First-principles data

With r2SCAN, we obtain for La2Pd5Ge (I4mm) a 4s orbital population per Ge atom (occupied states) of 1.4, a germanium 4s band centre (filled states only, Fermi level at zero) of -8.84 eV, a 4p orbital population per Ge atom (occupied states) of 3.0 and a germanium 4p band centre (filled states only, Fermi level at zero) of -2.69 eV.

With r²SCAN+U, we obtain for V4O9 (Cmmm) an electron density-of-states effective mass of 4.1 m0, a CB effective density of states at 300 K of 2.1e+20 per cm³, an energy offset of the next same-spin conduction band of 0.04 eV, an energy of the opposite-spin conduction band minimum above the CBM of 0.62 eV, a mh* of 2.0 m0 and a hole DOS effective mass of 1.7 m0.